BeSnPBi (Cc) / HSE / ΔE<sub>f</sub> 0.0 eV atom⁻¹
ZrW<sub>2</sub> (P6<sub>3</sub>/mmc), in the unit cell of TiW<sub>2</sub> / r²SCAN / average nearest-neighbour interatomic distance 2.749 Å / average of the 16 shortest interatomic distances from the Zr site 3.118 Å
Rb<sub>2</sub>CoF<sub>4</sub> (I4/mmm), magnetic moments reversed on every other (101) plane / r²SCAN / maximum local spin moment 2.745 μB
TiSeS<sub>4</sub> (P2/m) / TASK / lowest photon energy hν with α ≥ 10 μm⁻¹ 1.289 eV / 589 nm reflectivity 41.89 % / n(589 nm) 2.578 / Im(ñ) at 589 nm 2.223 / n(193 nm) 1.107 / Im(ñ) at 193 nm 2.299
Zr<sub>4</sub>RuAlC<sub>2</sub> (P-6m2) / GGA-PBEsol / ΔE<sub>f</sub> -0.6 eV atom⁻¹
CrV<sub>2</sub>ZnN (P4/mmm) / GGA-PBEsol / V/N 11 Å^3/atom
PtNi3Ge2Si2 (Pm) / MACE-MPA-0 (machine-learned potential) / ΔE<sub>f</sub> -0.4 eV atom⁻¹
Mo2WPd3AlGe2 (Pm) / SevenNet-0 (machine-learned potential) / Hill-averaged shear modulus G<sub>H</sub> 40.34 GPa / E<sub>VRH</sub> 111.6 GPa / Poisson's ratio (Voigt–Reuss–Hill average) 0.383 / polycrystalline longitudinal elastic wave velocity v<sub>l</sub> 4.541 km/s / speed of sound (shear waves, polycrystal) 1.977 km/s / Debye temperature (elastic) 266.6 K
L10 PdHg, applied [100]–[001] shear of +1.5% / LDA / computed E<sub>g</sub> 0.0 eV
MgMnCu<sub>2</sub>N (P4/mmm) / r²SCAN / V/N 12 Å^3/atom
ScPbIO6 (P312), on the lattice of GaPbIO6 / G0W0+BSE / 589 nm refractive index with excitonic contributions included 2.001
Sb3S4 (P63/m) / GGA-PBEsol / ΔE<sub>f</sub> -0.1 eV atom⁻¹